Simulation summary

formula & system & theory & remark & segregation energy at the most favorable site relative to the corresponding bulk NiSi site, negative if segregating [eV] \\
\hline
Cu substituting for Ni at the (101) twin boundary in MnP-type NiSi & 0.99 solute atoms per nm² & RPBE & not checked against measurements; a lower structure may exist & -0.43 \\